Simulation summary

amorphous In-Zn mixed oxide with a molar In-to-Zn ratio of 1:2, O atom (neighbours Zn at 1.98 Å (which has 4 O), Zn at 2.09 Å (4 O), In at 2.10 Å (4 O), Zn at 2.13 Å (3 O); 2.38 Å from the defect) at an O vacancy with one H 2.5 Å away (charge -1; as H on metal; the missing O was bonded to 1 In and 3 Zn; the metals nearest to the vacant site are In at 1.6 Å, Zn at 1.8 Å, Zn at 1.8 Å, Zn at 2.1 Å and In at 3.4 Å) / HSE06 ΔSCF on r2SCAN geometries (remark: not checked against measurements; a learned potential made the glass; it may ionize in a larger cell; metals trap two of the electrons, and in HSE06 such forms are almost never as stable as charge +1; without the cell's charged background, about 0.2 eV higher per unit of positive charge) / core-level O 1s binding-energy shift (relative to its element's mean in the defect-free film) 0.07 eV
m-hafnium oxide, Y replacing Hf neighboring a vacancy on the O sublattice, charge -1, on the O site with 3 Hf at 2.04 to 2.14 Å, atom: O with 2 Hf at 1.99 to 2.09 Å and 1 Y at 2.16 Å, 2.2 Å from the defect / HSE06 ΔSCF on r2SCAN geometries (remark: such values missed their lab check) / core-level O 1s binding-energy shift (relative to the same site in the perfect crystal) -0.62 eV / core-level O 1s binding-energy shift (relative to the mean over O's sites in the perfect crystal) -0.88 eV
amorphous Ga-Zn mixed oxide with a molar Ga-to-Zn ratio of 1:5, O atom (neighbours Zn at 1.90 Å (which has 4 O), Zn at 1.92 Å (5 O), Zn at 1.96 Å (4 O); 2.74 Å from the defect) at an O vacancy holding two H (charge 0; as two H on metals; the missing O was bonded to 1 Ga and 3 Zn; nearest metals Ga at 1.6 Å, Zn at 2.1 Å, Zn at 2.2 Å, Zn at 3.0 Å and Zn at 3.5 Å) / LAK ΔSCF on r2SCAN geometries (remark: not checked against measurements; a learned potential made the glass; includes a lasting rearrangement of the glass) / core-level O 1s binding-energy shift (relative to its element's mean in the defect-free film) -0.95 eV
amorphous Ga-Zn mixed oxide with a molar Ga-to-Zn ratio of 1:2, O atom (of a hydroxyl; neighbours Zn at 1.88 Å (which has 4 O), Zn at 1.90 Å (3 O); H at 0.973 Å; 0.97 Å from the defect) at interstitial H (charge -1; as a hydroxyl; nearest metals Zn at 2.4 Å, Zn at 2.4 Å, Ga at 2.5 Å, Zn at 2.9 Å and Zn at 3.1 Å) / r2SCAN ΔSCF (remark: a learned potential made the glass; metals trap two of the electrons, and in HSE06 such forms are almost never as stable as charge +1; includes a lasting rearrangement of the glass; without the cell's charged background, about 0.2 eV higher per unit of positive charge) / core-level O 1s binding-energy shift (relative to its element's mean in the defect-free film) 0.68 eV
amorphous In-Ga-Zn oxide (In:Ga:Zn = 1:3:6), random atom, defect-free / r2SCAN ΔSCF (remark: not checked against measurements; a learned potential made the glass) / core-level O 1s binding-energy shift (relative to its element's mean in the defect-free film, mean over the 9 sites where it's bonded to 1 Ga and 2 Zn) -0.16 eV / core-level O 1s binding-energy shift (relative to its element's mean in the defect-free film, mean over the 9 sites where it's bonded to 1 Ga and 3 Zn) 0.01 eV / core-level O 1s binding-energy shift (relative to its element's mean in the defect-free film, mean over the 3 sites where it's bonded to 1 In and 2 Ga) 0.27 eV / core-level O 1s binding-energy shift (relative to its element's mean in the defect-free film, mean over the 6 sites where it's bonded to 1 In, 1 Ga and 1 Zn) -0.12 eV / core-level O 1s binding-energy shift (relative to its element's mean in the defect-free film, mean over the 7 sites where it's bonded to 1 In, 1 Ga and 2 Zn) -0.04 eV / core-level O 1s binding-energy shift (relative to its element's mean in the defect-free film, mean over the 3 sites where it's bonded to 1 In and 2 Zn) -0.75 eV
amorphous Al2O3 between TiN(001) electrodes with 5.2 more O per nm², O atom (bonded to 4 Al at 1.84 to 2.18 Å; 2.9 Å from the defect's centre; 5.0 Å into the amorphous Al2O3 from the electrode's outer plane) at an O vacancy (2.1 Å into the amorphous Al2O3 from the electrode's outer plane) in a stack / LAK ΔSCF on r2SCAN geometries (remark: atoms' shifts narrowly missed their lab check; one small model of the interface; the stack has a lower, rebuilt form) / core-level O 1s binding-energy shift (relative to the same atom without the defect) 1.12 eV
bare (101) surface of anatase TiO$_{2}$, O atom (in C3H7O; bonded to C, and to Ti of the surface) of the adsorbed product of the step Ti(OiPr)4 → Ti(OiPr)3* + OiPr*, adsorbed at an areal density of 0.86/nm² / HSE06 ΔSCF on r2SCAN+rVV10 geometries (remark: not checked against measurements; the product may have lower forms) / core-level O 1s binding-energy shift (relative to O bonded to C and Ti in gaseous Ti(OiPr)4) 0.02 eV
o-phase Hf$_{0.5}$Zr$_{0.5}$O$_{2}$(100) on an amorphous SiO$_{2}$ layer, O atom (bonded to 1 Si at 1.62 Å, 1 Hf at 2.07 Å and 1 Zr at 2.45 Å; 3.1 Å from the defect's centre; 0.1 Å into the orthorhombic Hf0.5Zr0.5O2 from the interface) at an O vacancy with added F (charge -1; 0.7 Å into the orthorhombic Hf0.5Zr0.5O2 from the interface) in a stack / HSE06 ΔSCF (remark: atoms' shifts narrowly missed their lab check; one small model of the interface; the alloy is an ordered stand-in) / core-level O 1s binding-energy shift (relative to the same atom without the defect) -0.51 eV
non-crystalline HfO$_{2}$ on top of a single WSe$_{2}$ monolayer, O atom (bonded to 1 H at 0.96 Å and 2 Hf at 2.07 to 2.19 Å; 2.6 Å from the defect's centre; 1.6 Å into the amorphous HfO2 from the interface) at interstitial H (charge -1; 1.2 Å into the amorphous HfO2 from the interface) in a stack / r2SCAN ΔSCF on HSE06+D3(BJ) geometries (remark: atoms' shifts narrowly missed their lab check; one small model of the interface) / core-level O 1s binding-energy shift (relative to the mean line inside the amorphous HfO2 without the defect) 0.97 eV
hydroxylated bixbyite In2O3(111), with 3.4 bridging OH per nm², O atom (in HOZn; bonded to H and Zn; accepting an H bond from O) of the adsorbed product of the step O-ZnEt* + H2O → O-Zn(OH)* + C2H6 (earlier: ZnEt2 binds at O-H and loses Et as C2H6), coverage 0.56 per nm² / PBEsol ΔSCF on r2SCAN+rVV10 geometries (remark: not checked against measurements; the product may have lower forms) / core-level O 1s binding-energy shift (relative to O bonded to 2 H in gaseous H2O) -3.64 eV
amorphous In-Zn mixed oxide with a molar In-to-Zn ratio of 2:1, O atom (neighbours In at 2.10 Å (which has 5 O), In at 2.15 Å (3 O), In at 2.20 Å (6 O); 3.15 Å from the defect) at an O vacancy (charge 0; the missing O was bonded to 3 In; nearest metals In at 1.6 Å, In at 2.0 Å, In at 2.4 Å, Zn at 3.1 Å and In at 3.5 Å) / r2SCAN ΔSCF (remark: not checked against measurements; a learned potential made the glass) / core-level O 1s binding-energy shift (relative to its element's mean in the defect-free film) -0.18 eV
InGaZnO$_{4}$ in a low-density amorphous state at 5.53 g/cm³, O atom (of a hydroxyl; neighbours In at 2.09 Å (which has 5 O), In at 2.18 Å (5 O); H at 0.968 Å; 0.97 Å from the defect) at interstitial H (charge +1; as a hydroxyl; nearest metals In at 2.5 Å, In at 2.6 Å, Ga at 2.9 Å, In at 3.2 Å and In at 3.5 Å) / LAK ΔSCF on r2SCAN geometries (remark: a learned potential made the glass; without the cell's charged background, about 0.2 eV higher per unit of positive charge) / core-level O 1s binding-energy shift (relative to its element's mean in the defect-free film) 1.85 eV
SiO2 on 4H-SiC(11-20), O atom (bonded to 2 Si at 1.64 to 1.65 Å with an angle of 144°; 2.4 Å from the defect's centre; 3.9 Å into the amorphous SiO2 from the interface) at an O vacancy (charge 0; 3.9 Å into the amorphous SiO2 from the interface) in a stack / PBEsol ΔSCF on HSE06 geometries (remark: atoms' shifts narrowly missed their lab check; one small model of the interface) / core-level O 1s binding-energy shift (relative to the mean line inside the amorphous SiO2 without the defect) -0.20 eV / initial-state part of the O 1s shift (relative to the mean line inside the amorphous SiO2 without the defect) 0.16 eV / final-state (screening) part of the O 1s shift (relative to the mean line inside the amorphous SiO2 without the defect) -0.36 eV
Si$_{0.75}$Ge$_{0.25}$(001) channel strained to Si with HfO$_{2}$/SiO$_{2}$ as gate dielectric, O atom (bonded to 2 Si at 1.60 to 1.62 Å with an angle of 163°; 3.5 Å from the defect's centre; 2.6 Å into the amorphous SiO2 from the Si0.75Ge0.25/SiO2 interface at the channel's lower face) at a Si dangling bond (backed by two Ge and one Si) with P in place of the Si (charge 0; 0.5 Å into the Si0.75Ge0.25 from the Si0.75Ge0.25/SiO2 interface at the channel's lower face) in a stack / PBEsol ΔSCF on HSE06 geometries (remark: atoms' shifts narrowly missed their lab check; one small model of the interface; the alloy is an ordered stand-in) / core-level O 1s binding-energy shift (relative to the mean line inside the amorphous SiO2 on the channel's upper face without the defect) -0.03 eV / initial-state part of the O 1s shift (relative to the mean line inside the amorphous SiO2 on the channel's upper face without the defect) 0.02 eV / final-state (screening) part of the O 1s shift (relative to the mean line inside the amorphous SiO2 on the channel's upper face without the defect) -0.05 eV
non-crystalline HfO$_{2}$ on top of a single MoS$_{2}$ monolayer, O atom (bonded to 2 Hf at 1.92 to 1.96 Å with an angle of 137°; 4.7 Å from the defect's centre; 6.5 Å into the amorphous HfO2 from the other interface) at an O vacancy (charge 0; 5.1 Å into the amorphous HfO2 from the interface) in a stack / HSE06 ΔSCF on HSE06+D3(BJ) geometries (remark: atoms' shifts narrowly missed their lab check; one small model of the interface) / core-level O 1s binding-energy shift (relative to the same atom without the defect) -0.02 eV
ordered Hf$_{0.5}$Zr$_{0.5}$O$_{2}$ [Pc], Ga replacing Hf neighboring La replacing Hf, polar orthorhombic phase, Hf and Zr in alternate (001) planes, charge -2, atom: O with 1 Ga at 1.91 Å, 1 Zr at 2.04 Å and 1 La at 2.30 Å, 1.9 Å from the defect / r2SCAN ΔSCF (remark: such values missed their lab check) / core-level O 1s binding-energy shift (relative to the same site in the perfect crystal) -0.51 eV / core-level O 1s binding-energy shift (relative to the mean over O's sites in the perfect crystal) -0.73 eV / initial-state part of the O 1s shift (relative to the same site in the perfect crystal) -0.41 eV / final-state (screening) part of the O 1s shift (relative to the same site in the perfect crystal) -0.10 eV
TiN(001)/m-ZrO$_{2}$(010)/TiN(001) stack with 5.5 extra O atoms per nm², O atom (bonded to 2 Zr at 1.98 to 2.39 Å and 1 Ti at 1.99 Å; 2.7 Å from the defect's centre; 2.1 Å into the monoclinic ZrO2(010) from the electrode's outer plane) at Cl on N's site (in the electrode's outer plane) in a stack / PBEsol ΔSCF on r2SCAN geometries (remark: atoms' shifts narrowly missed their lab check; one small model of the interface) / core-level O 1s binding-energy shift (relative to the same atom without the defect) -0.21 eV / initial-state part of the O 1s shift (relative to the same atom without the defect) -0.20 eV / final-state (screening) part of the O 1s shift (relative to the same atom without the defect) -0.01 eV
amorphous HfO2 on amorphous In3GaZn2O8, O atom (bonded to 1 H at 0.97 Å and 2 Hf at 2.10 to 2.29 Å; bonded to the added H; 1.4 Å into the amorphous HfO2 from the interface) at an O vacancy with added 2 H (charge +4; 0.7 Å into the amorphous HfO2 from the interface) in a stack / PBEsol ΔSCF on HSE06 geometries (remark: atoms' shifts narrowly missed their lab check; one small model of the interface; includes a wider rearrangement of the stack; the passivant doesn't stay bonded at the defect) / core-level O 1s binding-energy shift (relative to the mean line inside the amorphous HfO2 without the defect) 1.68 eV / initial-state part of the O 1s shift (relative to the mean line inside the amorphous HfO2 without the defect) 1.00 eV / final-state (screening) part of the O 1s shift (relative to the mean line inside the amorphous HfO2 without the defect) 0.68 eV
a-InGaZnO (In:Ga:Zn = 2:3:1), O atom (of a hydroxyl; neighbours Ga at 1.87 Å (which has 4 O), In at 2.26 Å (5 O), In at 2.45 Å (5 O); H at 1.032 Å; 1.03 Å from the defect) at interstitial H (charge -1; as a hydroxyl; nearest metals Ga at 2.3 Å, Ga at 2.4 Å, In at 2.7 Å, In at 2.8 Å and In at 3.0 Å) / LAK ΔSCF on r2SCAN geometries (remark: a learned potential made the glass; metals trap two of the electrons, and in HSE06 such forms are almost never as stable as charge +1; includes a lasting rearrangement of the glass; without the cell's charged background, about 0.2 eV higher per unit of positive charge) / core-level O 1s binding-energy shift (relative to its element's mean in the defect-free film) 1.44 eV
SiO$_{2}$/Al$_{0.25}$Ga$_{0.75}$N (polar faces), O atom (bonded to 1 Si at 1.60 Å and 1 Ga at 1.81 Å with an angle of 120°; 3.1 Å from the defect's centre; 1.0 Å into the amorphous SiO2 from the interface at the metal face (0001) of Al0.25Ga0.75N) at a Ga dangling bond (backed by three N) (charge -1; 0.2 Å into the Al0.25Ga0.75N from the interface at the metal face (0001) of Al0.25Ga0.75N) in a stack / HSE06 ΔSCF (remark: atoms' shifts narrowly missed their lab check; one small model of the interface) / core-level O 1s binding-energy shift (relative to the mean line inside the amorphous SiO2 without the defect) -2.23 eV
Al$_{2}$O$_{3}$ on In$_{0.5}$Ga$_{0.5}$As(001) with cation termination, O atom (bonded to 3 Al at 1.75 to 1.87 Å; 2.9 Å from the defect's centre; 2.8 Å into the amorphous Al2O3 from the interface) at an O vacancy (charge +2; 0.8 Å into the amorphous Al2O3 from the interface) in a stack / PBEsol ΔSCF on HSE06 geometries (remark: atoms' shifts narrowly missed their lab check; one small model of the interface; the alloy is an ordered stand-in; atoms move off their sites) / core-level O 1s binding-energy shift (relative to the mean line inside the amorphous Al2O3 without the defect) 0.95 eV / initial-state part of the O 1s shift (relative to the mean line inside the amorphous Al2O3 without the defect) 1.12 eV / final-state (screening) part of the O 1s shift (relative to the mean line inside the amorphous Al2O3 without the defect) -0.17 eV
amorphous In-Ga mixed oxide with a molar In-to-Ga ratio of 1:5, O atom (neighbours Ga at 1.89 Å (which has 4 O), Ga at 1.95 Å (5 O), Ga at 2.13 Å (5 O), In at 2.64 Å (6 O); 1.8 Å from the defect) at an O vacancy (charge +2; the missing O was bonded to 3 Ga; nearest metals Ga at 1.9 Å, Ga at 1.9 Å, Ga at 2.0 Å, Ga at 3.5 Å and Ga at 3.6 Å) / r2SCAN ΔSCF (remark: not checked against measurements; a learned potential made the glass; without the cell's charged background, about 0.2 eV higher per unit of positive charge) / core-level O 1s binding-energy shift (relative to its element's mean in the defect-free film) 0.37 eV
amorphous In$_{3}$GaZn$_{2}$O$_{8}$ capped with amorphous Al$_{2}$O$_{3}$, O atom (bonded to 2 Al at 1.77 to 1.79 Å and 1 In at 2.18 Å; 2.6 Å from the defect's centre; 2.2 Å into the amorphous Al2O3 from the interface) at an O vacancy (charge +2; 1.2 Å into the amorphous Al2O3 from the interface) in a stack / r2SCAN ΔSCF on HSE06 geometries (remark: atoms' shifts narrowly missed their lab check; one small model of the interface; includes a wider rearrangement of the stack) / core-level O 1s binding-energy shift (relative to the same atom without the defect) 0.04 eV
α-cristobalite SiO$_{2}$(101) surface with 4.9 single silanol groups per nm², O atom (in CHMnO2; bonded to C and Mn) of the adsorbed product of the step O-Mn(EtCp)* + HCOOH → O-Mn(O2CH)* + EtCpH (earlier: Mn(EtCp)2 binds at O-H and loses EtCp as EtCpH), adsorbed at an areal density of 0.61/nm² / HSE06 ΔSCF on r2SCAN+rVV10 geometries (remark: not checked against measurements; the product may have lower forms) / core-level O 1s binding-energy shift (relative to O bonded to C in gaseous HCOOH) -0.86 eV
amorphous In-Zn mixed oxide with a molar In-to-Zn ratio of 1:1, O atom (of a hydroxyl; neighbours Zn at 2.06 Å (which has 5 O), Zn at 2.14 Å (6 O), In at 2.18 Å (6 O); H at 0.972 Å; 0.97 Å from the defect) at interstitial H (charge +1; as a hydroxyl; nearest metals Zn at 2.5 Å, Zn at 2.5 Å, Zn at 2.5 Å, In at 2.7 Å and In at 2.8 Å) / LAK ΔSCF on r2SCAN geometries (remark: a learned potential made the glass; includes a lasting rearrangement of the glass; without the cell's charged background, about 0.2 eV higher per unit of positive charge) / core-level O 1s binding-energy shift (relative to its element's mean in the defect-free film) 1.85 eV
amorphous InGa$_{3}$Zn$_{2}$O$_{8}$ capped with amorphous Al$_{2}$O$_{3}$, O atom (bonded to 3 Al at 1.79 to 1.97 Å; 3.6 Å from the defect's centre; 2.5 Å into the amorphous Al2O3 from the interface) at an O vacancy with added 2 H (charge +2; 0.1 Å into the amorphous Al2O3 from the interface) in a stack / r2SCAN ΔSCF on HSE06 geometries (remark: atoms' shifts narrowly missed their lab check; one small model of the interface; includes a wider rearrangement of the stack) / core-level O 1s binding-energy shift (relative to the same atom without the defect) 0.44 eV
amorphous Al$_{2}$O$_{3}$ capped with amorphous HfO$_{2}$, O atom (bonded to 3 Hf at 2.03 to 2.18 Å; 3.8 Å from the defect's centre; 3.9 Å into the amorphous HfO2 from the interface) at an O vacancy (charge -2; 0.5 Å into the amorphous HfO2 from the interface) in a stack / HSE06 ΔSCF (remark: atoms' shifts narrowly missed their lab check; one small model of the interface; includes a wider rearrangement of the stack) / core-level O 1s binding-energy shift (relative to the mean line inside the amorphous HfO2 without the defect) -0.44 eV
a-InGaZnO (In:Ga:Zn = 1:1:2), O atom (neighbours Ga at 1.86 Å (which has 4 O), Zn at 1.92 Å (4 O), In at 2.16 Å (6 O); 2.36 Å from the defect) at interstitial H (charge -1; as H on metal; nearest metals Zn at 1.6 Å, Ga at 1.8 Å, Zn at 2.9 Å, Ga at 3.0 Å and Ga at 3.3 Å) / HSE06 ΔSCF on r2SCAN geometries (remark: not checked against measurements; a learned potential made the glass; usually not the lowest form at this charge; includes a lasting rearrangement of the glass; without the cell's charged background, about 0.2 eV higher per unit of positive charge) / core-level O 1s binding-energy shift (relative to its element's mean in the defect-free film) -1.08 eV
a-Ta$_{2}$O$_{5}$ functionalized with OH at 4.7 groups/nm², O atom (in C3H8AlO2; bonded to C and Al; accepting an H bond from O) of the adsorbed product of the step O-AlMe(OiPr)* + H2O → O-Al(OH)(OiPr)* + CH4 (earlier: AlMe2(OiPr) monomer binds at O-H and loses Me as CH4), adsorbed at an areal density of 0.79/nm² / r2SCAN ΔSCF on r2SCAN+rVV10 geometries (remark: not checked against measurements; one small patch, and a learned potential made the glass; the surface is metastable, as it has a lower form; the product may have lower forms) / core-level O 1s binding-energy shift (relative to O bonded to C and Al in gaseous AlMe2(OiPr)) -1.08 eV / initial-state part of the O 1s shift (relative to O bonded to C and Al in gaseous AlMe2(OiPr)) -0.16 eV / final-state (screening) part of the O 1s shift (relative to O bonded to C and Al in gaseous AlMe2(OiPr)) -0.92 eV
a-InGaZnO (In:Ga:Zn = 1:3:2), O atom (neighbours Ga at 1.82 Å (which has 4 O), Zn at 1.90 Å (4 O), In at 2.18 Å (5 O); 3.05 Å from the defect) at an O vacancy (charge 0; the missing O was bonded to 2 Ga and 1 Zn; nearest metals Ga at 1.7 Å, Ga at 1.7 Å, Zn at 2.8 Å, Ga at 3.2 Å and Ga at 3.3 Å) / r2SCAN ΔSCF (remark: not checked against measurements; a learned potential made the glass) / core-level O 1s binding-energy shift (relative to its element's mean in the defect-free film) -0.31 eV
amorphous Ga-Zn mixed oxide with a molar Ga-to-Zn ratio of 2:1, O atom (neighbours Ga at 1.84 Å (which has 4 O), Ga at 1.86 Å (4 O), Ga at 1.89 Å (5 O)), pristine, quenched model 3 / r2SCAN ΔSCF (remark: not checked against measurements; a learned potential made the glass) / core-level O 1s binding-energy shift (relative to its element's mean in the defect-free film) 0.42 eV
amorphous Ga-Zn mixed oxide with a molar Ga-to-Zn ratio of 5:1, O atom (of a hydroxyl; neighbours Ga at 1.91 Å (which has 5 O), Ga at 1.91 Å (6 O); H at 0.971 Å; 0.97 Å from the defect) at interstitial H (charge +1; as a hydroxyl; nearest metals Ga at 2.3 Å, Ga at 2.4 Å, Ga at 2.7 Å, Ga at 2.9 Å and Ga at 3.1 Å) / LAK ΔSCF on r2SCAN geometries (remark: a learned potential made the glass; without the cell's charged background, about 0.2 eV higher per unit of positive charge) / core-level O 1s binding-energy shift (relative to its element's mean in the defect-free film) 1.18 eV